{"compound": "the reaction CCHCHCHCC* → CCHCHCHC* + C* on Al/Ru-terminated RuAl(110)", "method": "harmonic transition-state theory on rev-vdW-DF2", "remark": "this method missed its lab check on barriers", "log10 kf(200 °C) in s⁻¹": 0.0, "log10 kf(300 °C) in s⁻¹": 2.1, "log10 kf(400 °C) in s⁻¹": 3.6, "log10 of the reverse reaction rate per site in s⁻¹ at unit coverages and 300 °C": -3.4}
{"compound": "SiH2Cl2 adsorbed on bare ZrN(100)", "system": "coverage 0.73 per nm², intact", "method": "r2SCAN+rVV10", "remark": "at best metastable, as a reacted form is lower in r2SCAN+rVV10", "E_def(surface) [eV]": 0.40, "distortion energy of the adsorbate, E_dist,ads [eV]": 3.28, "ΔE_int of the deformed adsorbate and slab [eV]": -6.12, "nonlocal vdW term of the adsorption energy [eV]": -0.42, "adsorption-induced change in zero-point energy [eV]": 0.01, "largest harmonic wavenumber of the adsorbed species [1/cm]": 1952}
{"compound": "monoclinic HfO2", "space_group": "P21/c", "system": "Ba on Hf's site next to a vacancy of O, on the O site with 3 Hf neighbours at a mean 2.08 Å, net spin 1 μB at charge +1 and 0 μB at charge 0", "method": "DD-r2SCAN", "remark": "one charge is never the lowest (negative U); such values missed their lab check", "vertical emission energy for radiative capture of an electron by the defect in charge state +1 [eV]": 4.00}
{"compound": "OH-terminated α-cristobalite SiO₂(101) with 4.9 single Si-OH groups per nm²", "system": "band of the C-H stretch of CH2 bonded to C and N (the 2nd highest in wavenumber of 3 such; one mode per cell) at the reacting site after the step O-H* + SiMe3(NC4H8) → O-SiMe2(NC4H8)* + CH4, 1.6 nm² cell", "method": "r2SCAN+rVV10", "remark": "the product may have lower forms", "mean internuclear distance r of the bonds taking part in the stretch [Å]": 1.093, "Cartesian force constant of the bonded pair projected onto the bond axis [eV/Å²]": 29.9}
{"compound": "elementary reaction cyclo[CH₂CH₂CH₂CH₂CH]_ads → cyclo[CH₂CH₂CH₂CHCH]_ads + H_ads over Mo/Si-terminated tetragonal-phase MoSi₂(110)", "method": "r2SCAN+rVV10//rev-vdW-DF2", "remark": "not checked against measurements", "ΔE of reaction with adsorbates at infinite separation [eV]": -0.04}
{"compound": "α-Al₂O₃", "space_group": "R3̄c, #167", "system": "technetium substituting for aluminum (Tc_Al), charge +2, spin 1, about C1 symmetry, nucleus: Al with 6 O at 1.81 to 2.04 Å, 2.89 Å from the atom with the most spin", "method": "DD-PBE0 on HSE06 geometries", "remark": "the isotropic part lacks core polarization", "²⁷Al isotropic hyperfine coupling constant [MHz]": 7.98, "b(²⁷Al) = (A∥ − A_iso)/2 [MHz]": 1.05}
{"compound": "alpha-quartz GeO₂", "system": "aluminum–hydrogen defect pair (Al_Ge–Hᵢ), charge +1, spin 1/2, about C1 symmetry, nucleus: H with 1 O at 0.99 Å, part of the defect, 3.78 Å from the atom with the most spin", "method": "HSE06", "remark": "HSE06, which gave the structure, may spread the hole too far", "smallest-magnitude principal value of the ¹H hyperfine tensor [MHz]": -1.33, "¹H hyperfine parameter A2 (principal values ordered by magnitude) [MHz]": -1.49, "largest-magnitude principal value of the ¹H hyperfine tensor [MHz]": 2.08}
{"compound": "amorphous Si2N2O", "system": "reaction Si-N + CH3OH → Si-OCH3 + H-N of one molecule with one Si-N bond, at one 1.69 Å bond picked as typical, with the attacked Si bonded to 1 O and 3 N, and the leaving N to 3 Si at angles of 90° and 156° to the bond", "method": "r2SCAN+rVV10", "remark": "this method missed its lab check on reaction energies; a learned potential made the glass; other bonds change too; the attacked bond doesn't fully break", "ΔrG at 25 °C and gas partial pressures of 1 bar each [eV]": 3.37, "ΔrG at 400 °C and gas partial pressures of 1 bar each [eV]": 4.17, "ΔrG at 900 °C and gas partial pressures of 1 bar each [eV]": 5.19}
{"compound": "β-Si₃N₄(0001) surface with 6.0 NH₂/nm² and 6.0 NH/nm²", "system": "reaction Si-N-H* + AlCl3 → Si-N-AlCl2* + HCl (next cycle's ligand exchange; following N-H* + SiCl4 → N-SiCl3* + HCl and then N-SiCl3* + NH3 → N-SiCl2(NH2)* + HCl and then N-SiCl2(NH2)* + NH3 → N-SiCl(NH2)2* + HCl and then N-SiCl(NH2)2* + NH3 → N-Si(NH2)3* + HCl; the grafted Si is bonded to one NH of the surface), 1.50 nm² cell", "method": "r2SCAN+rVV10", "remark": "so low a frequency is only rough", "transition-state ν_imag (lower bound) [1/cm]": 72}
{"compound": "amorphous Ga-Zn oxide (Ga:Zn = 5:1)", "system": "O atom (neighbours Ga at 1.90 Å (which has 6 O), Ga at 1.92 Å (5 O), Zn at 2.09 Å (4 O), Ga at 2.13 Å (6 O)), defect-free, quenched sample 7, 1 eV broadening, energy scale calibrated to ZnO's measured peak", "method": "LAK with a full core hole on r2SCAN geometries", "remark": "not checked against measurements; a learned potential made the glass", "O K-edge σ_abs at peak 1 of 2 [Mb]": 1.32, "cross section at the 2nd of 2 maxima in the O K-edge NEXAFS [Mb]": 0.78}
{"compound": "h-BN", "space_group": "P6₃/mmc, #194", "system": "magnesium–nitrogen defect pair (Mg_B–N_B), at the measured lattice, charge 0, spin 1/2, about C1 symmetry, nucleus: Mg with 4 N at 1.88 to 2.20 Å, part of the defect, 2.83 Å from the atom with the most spin", "method": "PBEsol on HSE06 geometries", "remark": "the isotropic part lacks core polarization", "²⁵Mg isotropic hyperfine coupling constant [MHz]": -2.81, "²⁵Mg axial hyperfine parameter b (A∥ = a + 2b) [MHz]": -0.41}
{"compound": "amorphous ternary oxide containing indium and zinc in a mole ratio of 5 to 1", "system": "O atom (bonded to 3 In and 1 Zn; 2.65 Å from the defect) at an O vacancy with one H 2.8 Å away (charge -1; as H on metal; the missing O was bonded to 2 In and 1 Zn; the metals nearest to the vacant site are In at 1.8 Å, Zn at 1.9 Å, In at 2.5 Å, Zn at 2.7 Å and In at 3.6 Å)", "method": "HSE06 on r2SCAN geometries", "remark": "such values missed their lab check; a learned potential made the glass; it may ionize in a larger cell; metals trap two of the electrons, and in HSE06 such forms are almost never as stable as charge +1", "¹⁷O quadrupole coupling constant (C_Q) [MHz]": 1.54}
{"compound": "amorphous InGaZnO₄ with a surface OH density of 6.9 nm⁻²", "system": "band of the C-H stretch of CH bonded to two C and O (one mode per cell) at the reacting site before the step O-AlMe(OiPr)* + H2O → O-Al(OH)(OiPr)* + CH4 (earlier: AlMe2(OiPr) monomer binds at O-H and loses Me as CH4), 1.2 nm² cell", "method": "rev-vdW-DF2", "remark": "one small patch, and a learned potential made the glass", "mean internuclear distance r of the bonds taking part in the stretch [Å]": 1.107}
{"compound": "nitrogen-vacancy–chlorine complex near the interface of Si₃N₄-capped polar Al₀.₂₅Ga₀.₇₅N", "system": "1.2 Å into the amorphous Si3N4 from interface 1, the metal face, (0001), of Al0.25Ga0.75N against Si3N4", "method": "HISS", "remark": "one site in one model; not checked against measurements", "energy required to remove the Cl atom to a free neutral atom at fixed defect charge +2 [eV]": 4.31, "energy required to remove the Cl atom to a free neutral atom at fixed defect charge +1 [eV]": 1.49, "binding energy relative to an isolated Cl atom (positive if bound) with the Fermi level at the valence band maximum of Al₀.₂₅Ga₀.₇₅N [eV]": 2.51, "binding energy relative to an isolated Cl atom with the Fermi level at midgap of Al₀.₂₅Ga₀.₇₅N (positive = bound) [eV]": 3.10}
{"compound": "freestanding (110)-oriented film of rocksalt ZnO (Fm-3m, 10 cation layers thick)", "system": "2×2 cell, with 5 H2O taken up on each face per 51 Å² cell", "method": "one-shot HSE06 on r2SCAN+rVV10 orbitals and geometries", "remark": "this method missed its lab check; some molecules are loosely bound and turn easily; sensitive to the arrangement of H; the k-mesh can miss a band edge", "ionization energy from the bulk VBM averaged over both surfaces [eV]": 6.30}
{"compound": "isolated TiO₂(101) slab of 6 cation layers cleaved from bulk anatase (I41/amd)", "system": "2×1 cell, bare, doped with 1 Ge for Ti per 39 Å² cell, dopants in the middle layers", "method": "one-shot HSE06 on r2SCAN+rVV10 orbitals and geometries", "remark": "not checked against measurements; the k-mesh can miss a band edge", "mean ionization potential (IP) of the top and bottom surfaces [eV]": 8.38}